r²SCAN run on calcium- and silicon-codoped wurtzite AlN, with 16.7% and 16.7% of cation sites occupied, respectively, (0001) film at +2% biaxial strain, one quasi-random Al32Ca8Si8N48 cell, uniform polarization reversal through the layered hexagonal structure (remark: the same calculation in r2SCAN+rVV10 missed its lab check; real films switch at far lower fields) finished: homogeneous-switching coercive field from the path's steepest slope, forward = 34.4 MV/cm, intrinsic Ec from the steepest slope of the path (backward) = 35.5 MV/cm
LDA run on Hf₀.₅Zr₀.₅O₂ (polar orthorhombic Pca2₁) doped with Sr on 3.12% of the cation sublattice and charge-balanced by vacancies on 1.56% of O sites, (001) film at +2% biaxial strain, one quasi-random Zr16Hf15SrO63 cell, uniform polarization reversal through the tetragonal structure (remark: the same calculation in r2SCAN+rVV10 missed its lab check; the tetragonal structure is no minimum here, so the path may pass by others; real films switch at far lower fields) finished: homogeneous-switching coercive field from the path's steepest slope, forward = 11.1 MV/cm, intrinsic Ec from the steepest slope of the path (backward) = 8.1 MV/cm
r²SCAN run on calcium- and titanium-codoped wurtzite Al₀.₇₅Sc₀.₂₅N, with 8.33% and 8.33% of cation sites occupied, respectively, stress-free, one quasi-random Al28Sc12Ti4Ca4N48 cell, uniform polarization reversal through the layered hexagonal structure (remark: the same calculation in r2SCAN+rVV10 missed its lab check; real films switch at far lower fields) finished: homogeneous-switching coercive field from the path's steepest slope, forward = 14.0 MV/cm, intrinsic Ec from the steepest slope of the path (backward) = 11.8 MV/cm
LDA run on calcium- and germanium-codoped wurtzite GaN, with 4.17% and 4.17% of cation sites occupied, respectively, stress-free, one quasi-random Ga44Ca2Ge2N48 cell, uniform polarization reversal through the layered hexagonal structure (remark: the same calculation in r2SCAN+rVV10 missed its lab check; real films switch at far lower fields) finished: homogeneous-switching coercive field from the path's steepest slope, forward = 41.5 MV/cm, intrinsic Ec from the steepest slope of the path (backward) = 41.4 MV/cm
r²SCAN run on Pca2₁ ZrO₂ with Sr on 3.12% and Ta on 6.25% of the cation sites, stress-free, one quasi-random Zr29Ta2SrO64 cell, uniform polarization reversal with oxygen crossing the cation planes, through Pbcm (remark: the same calculation in r2SCAN+rVV10 missed its lab check; real films switch at far lower fields) finished: homogeneous-switching coercive field from the path's steepest slope, forward = 15.1 MV/cm, intrinsic Ec from the steepest slope of the path (backward) = 15.7 MV/cm
r2SCAN+rVV10 run on polar orthorhombic (Pca21) HfO2 with Gd on 6.25% of the cation sites and compensating vacancies on 1.56% of the O sites, (001) film at -1% biaxial strain, one quasi-random Hf30Gd2O63 cell, uniform polarization reversal through the tetragonal structure (remark: this method missed its lab check; the tetragonal structure is distorted; real films switch at far lower fields) finished: homogeneous-switching coercive field from the path's steepest slope, forward = 19.5 MV/cm, intrinsic Ec from the steepest slope of the path (backward) = 10.5 MV/cm
r²SCAN run on HfO₂ (polar orthorhombic Pca2₁) doped with Y on 6.25% of the cation sublattice and charge-balanced by vacancies on 1.56% of O sites, (001) film at 0% biaxial strain, one quasi-random Hf30Y2O63 cell, uniform polarization reversal with oxygen crossing the cation planes, through Pbcm (remark: the same calculation in r2SCAN+rVV10 missed its lab check; real films switch at far lower fields) finished: homogeneous-switching coercive field from the path's steepest slope, forward = 19.4 MV/cm, intrinsic Ec from the steepest slope of the path (backward) = 19.3 MV/cm
r²SCAN run on HfO₂ (polar orthorhombic Pca2₁) doped with La on 6.25% of the cation sublattice and charge-balanced by vacancies on 1.56% of O sites, (001) film at -1% biaxial strain, one quasi-random Hf30La2O63 cell, uniform polarization reversal through the tetragonal structure (remark: the same calculation in r2SCAN+rVV10 missed its lab check; the tetragonal structure is distorted; real films switch at far lower fields) finished: homogeneous-switching coercive field from the path's steepest slope, forward = 20.6 MV/cm, intrinsic Ec from the steepest slope of the path (backward) = 8.7 MV/cm
LDA run on o-ZrO₂ (Pca2₁, polar) with 1.56% of O sites vacant and uncompensated, (111) film at -2% biaxial strain, Zr32O63 cell, uniform polarization reversal through the tetragonal structure (remark: the same calculation in r2SCAN+rVV10 missed its lab check; real films switch at far lower fields) finished: homogeneous-switching coercive field from the path's steepest slope, forward = 9.7 MV/cm, intrinsic Ec from the steepest slope of the path (backward) = 9.5 MV/cm
LDA run on Hf₀.₅Zr₀.₅O₂ (polar orthorhombic Pca2₁) doped with Be on 3.12% of the cation sublattice and charge-balanced by vacancies on 1.56% of O sites, (111) film at -2% biaxial strain, one quasi-random Zr16Hf15BeO63 cell, uniform polarization reversal with the polar and spacer layers swapping roles (remark: the same calculation in r2SCAN+rVV10 missed its lab check; real films switch at far lower fields) finished: homogeneous-switching coercive field from the path's steepest slope, forward = 10.2 MV/cm, intrinsic Ec from the steepest slope of the path (backward) = 6.6 MV/cm
LDA run on HfO₂ (polar orthorhombic Pca2₁) doped with Tb on 6.25% of the cation sublattice and charge-balanced by vacancies on 1.56% of O sites, stress-free, one quasi-random Hf30Tb2O63 cell, uniform polarization reversal through the tetragonal structure (remark: the same calculation in r2SCAN+rVV10 missed its lab check; the tetragonal structure is distorted; real films switch at far lower fields) finished: homogeneous-switching coercive field from the path's steepest slope, forward = 15.4 MV/cm, intrinsic Ec from the steepest slope of the path (backward) = 11.7 MV/cm
r²SCAN run on wurtzite ZnO with Na on 16.7% of the cation sites and Y on 16.7% of the cation sites, stress-free, one quasi-random Zn32Na8Y8O48 cell, uniform polarization reversal through the layered hexagonal structure (remark: the same calculation in r2SCAN+rVV10 missed its lab check; real films switch at far lower fields) finished: homogeneous-switching coercive field from the path's steepest slope, forward = 9.5 MV/cm, intrinsic Ec from the steepest slope of the path (backward) = 8.2 MV/cm
LDA run on wurtzite AlN with O on 6.25% of the anion sites and compensating vacancies on 2.08% of the cation sites, (0001) film at -2% biaxial strain, Al47N45O3 cell, uniform polarization reversal through the layered hexagonal structure (remark: the same calculation in r2SCAN+rVV10 missed its lab check; real films switch at far lower fields) finished: homogeneous-switching coercive field from the path's steepest slope, forward = 45.8 MV/cm, intrinsic Ec from the steepest slope of the path (backward) = 45.8 MV/cm
PBEsol run on strontium- and silicon-codoped wurtzite AlN, with 8.33% and 8.33% of cation sites occupied, respectively, stress-free, one quasi-random Al40Sr4Si4N48 cell, uniform polarization reversal through the layered hexagonal structure (remark: the same calculation in r2SCAN+rVV10 missed its lab check; real films switch at far lower fields) finished: homogeneous-switching coercive field from the path's steepest slope, forward = 32.8 MV/cm, intrinsic Ec from the steepest slope of the path (backward) = 33.3 MV/cm
PBEsol run on polar orthorhombic (Pca21) HfO2 with Mg on 6.25% of the cation sites and Ta on 12.5% of the cation sites, stress-free, one quasi-random Hf26Ta4Mg2O64 cell, uniform polarization reversal with oxygen crossing the cation planes, through Pbcm (remark: the same calculation in r2SCAN+rVV10 missed its lab check; real films switch at far lower fields) finished: homogeneous-switching coercive field from the path's steepest slope, forward = 17.9 MV/cm, intrinsic Ec from the steepest slope of the path (backward) = 19.7 MV/cm
PBEsol run on ZrO₂ (polar orthorhombic Pca2₁) doped with Ga on 6.25% of the cation sublattice and charge-balanced by vacancies on 1.56% of O sites, (111) film at +1% biaxial strain, one quasi-random Zr30Ga2O63 cell, uniform polarization reversal with oxygen crossing the cation planes, through Pbcm (remark: the same calculation in r2SCAN+rVV10 missed its lab check; real films switch at far lower fields) finished: homogeneous-switching coercive field from the path's steepest slope, forward = 14.6 MV/cm, intrinsic Ec from the steepest slope of the path (backward) = 14.4 MV/cm
r2SCAN+rVV10 run on Hf₀.₅Zr₀.₅O₂ (polar orthorhombic Pca2₁) doped with Zn on 3.12% of the cation sublattice and charge-balanced by vacancies on 1.56% of O sites, (001) film at -2% biaxial strain, one quasi-random Zr16Hf15ZnO63 cell, uniform polarization reversal with oxygen crossing the cation planes, through Pbcm (remark: this method missed its lab check; real films switch at far lower fields) finished: homogeneous-switching coercive field from the path's steepest slope, forward = 17.0 MV/cm, intrinsic Ec from the steepest slope of the path (backward) = 17.8 MV/cm
LDA run on Al₀.₇₅Sc₀.₂₅N (wurtzite, anion-site occupancy: C 4.17%, O 4.17%), stress-free, one quasi-random Al36Sc12C2N44O2 cell, uniform polarization reversal through the layered hexagonal structure (remark: the same calculation in r2SCAN+rVV10 missed its lab check; real films switch at far lower fields) finished: homogeneous-switching coercive field from the path's steepest slope, forward = 11.2 MV/cm, intrinsic Ec from the steepest slope of the path (backward) = 11.6 MV/cm
PBEsol run on Hf₀.₂₅Zr₀.₇₅O₂ (polar orthorhombic Pca2₁) doped with Y on 12.5% of the cation sublattice and charge-balanced by vacancies on 3.12% of O sites, stress-free, one quasi-random Zr21Hf7Y4O62 cell, uniform polarization reversal through the tetragonal structure (remark: the same calculation in r2SCAN+rVV10 missed its lab check; a more distorted form of the stress-free polar phase is lower; real films switch at far lower fields) finished: homogeneous-switching coercive field from the path's steepest slope, forward = 7.2 MV/cm, intrinsic Ec from the steepest slope of the path (backward) = 7.2 MV/cm
r²SCAN run on polar orthorhombic (Pca21) Hf0.5Zr0.5O2 with Ba on 3.12% of the cation sites and W on 3.12% of the cation sites, stress-free, one quasi-random Hf15Zr15BaWO64 cell, uniform polarization reversal through the tetragonal structure (remark: the same calculation in r2SCAN+rVV10 missed its lab check; the tetragonal structure is no minimum here, so the path may pass by others; real films switch at far lower fields) finished: homogeneous-switching coercive field from the path's steepest slope, forward = 8.4 MV/cm, intrinsic Ec from the steepest slope of the path (backward) = 9.0 MV/cm
r²SCAN run on wurtzite AlN with Ca on 8.33% of the cation sites and Zr on 8.33% of the cation sites, (0001) film at -1% biaxial strain, one quasi-random Al40Ca4Zr4N48 cell, uniform polarization reversal through the layered hexagonal structure (remark: the same calculation in r2SCAN+rVV10 missed its lab check; real films switch at far lower fields) finished: homogeneous-switching coercive field from the path's steepest slope, forward = 35.6 MV/cm, intrinsic Ec from the steepest slope of the path (backward) = 34.3 MV/cm
LDA run on polar orthorhombic (Pca21) Hf0.5Zr0.5O2 with Sc on 12.5% of the cation sites and compensating vacancies on 3.12% of the O sites, (001) film at +2% biaxial strain, one quasi-random Hf14Zr14Sc4O62 cell, uniform polarization reversal with the polar and spacer layers swapping roles (remark: the same calculation in r2SCAN+rVV10 missed its lab check; real films switch at far lower fields) finished: homogeneous-switching coercive field from the path's steepest slope, forward = 24.1 MV/cm, intrinsic Ec from the steepest slope of the path (backward) = 14.0 MV/cm
r2SCAN+rVV10 run on orthorhombic Pca2_1 ZrO₂:Sr (3.12% of cation sites) with compensating vacancies on 1.56% and additional uncompensated vacancies on 3.12% of the O sites, stress-free, one quasi-random Zr31SrO61 cell, uniform polarization reversal through the tetragonal structure (remark: this method missed its lab check; real films switch at far lower fields) finished: homogeneous-switching coercive field from the path's steepest slope, forward = 7.5 MV/cm, intrinsic Ec from the steepest slope of the path (backward) = 4.1 MV/cm
LDA run on ZrO₂ (polar orthorhombic Pca2₁) doped with Ba on 6.25% of the cation sublattice and charge-balanced by vacancies on 3.12% of O sites, (111) film at 0% biaxial strain, one quasi-random Zr30Ba2O62 cell, uniform polarization reversal with oxygen crossing the cation planes, through Pbcm (remark: the same calculation in r2SCAN+rVV10 missed its lab check; real films switch at far lower fields) finished: homogeneous-switching coercive field from the path's steepest slope, forward = 17.3 MV/cm, intrinsic Ec from the steepest slope of the path (backward) = 15.2 MV/cm